According to AM05, HfAuGa (P6̄2m) (on the lattice of HfRhGa) has a density of states within about 0.2 eV of the Fermi energy of 0.553 states/eV per atom.
At the SOGGA11 level, V₂Fe (P3̄m1) (on the lattice of V2Ru) shows a density of states within about 0.2 eV of the Fermi energy of 1.390 states/eV per atom, a mean magnitude of the group velocity on the Fermi surface of 2.297 10⁵ m/s and a largest on-site spin moment of 0.001 μ_B.